[LAK on r²SCAN geometries] Si-doped InAlP₂ (P-4m2, 1.4×10²¹ cm⁻³, 12.5% of Al sites substituted), ordered alloy, periodically repeated neutral dopants, lattice constants fixed at the undoped r2SCAN values, no SOC (remark: not checked against measurements; the sampled k-points may miss some valleys): ε_F − ε_c for the undoped host with a jellium background at matched electron concentration = 0.355 eV
[HSE06] AlN, Y_Al defect, spin state with total moment 1 μB for defect charge +1 and 0 μB for defect charge 0 (remark: from an extrapolated curve; such barriers missed their lab check, and real ones can be far lower): Marcus barrier for hole capture in charge state 0 = 0.13 eV
[harmonic transition-state theory on RPBE//rev-vdW-DF2] reaction HfH(cyclo[CCHCHCHCH])Cp(NH)* → Hf(cyclo[CCHCHCHCH])Cp(NH)* + H* on Hf/N-terminated HfN(100): log10 of the forward rate coefficient in s⁻¹ at 200 °C = 5.4, log10 of the forward rate coefficient in s⁻¹ at 300 °C = 6.8, log10 of the forward rate coefficient in s⁻¹ at 400 °C = 7.7, log10 of the reverse rate coefficient in s⁻¹ per surface site at 300 °C, for unit coverages of the reacting species = 10.9
[HSE06 ΔSCF] a-HfO₂/a-In₂O₃ stack, O atom (bonded to 2 Hf at 2.06 to 2.13 Å and 1 La at 2.24 Å; bonded to the added La; 2.8 Å into the amorphous HfO2 from the interface) at an O vacancy with 2 La in place of 2 Hf beside it (charge 0; 1.6 Å into the amorphous HfO2 from the interface) in a stack (remark: atoms' shifts narrowly missed their lab check; one small model of the interface; includes a wider rearrangement of the stack): O 1s core-level shift relative to the same atom in the defect-free structure = -0.27 eV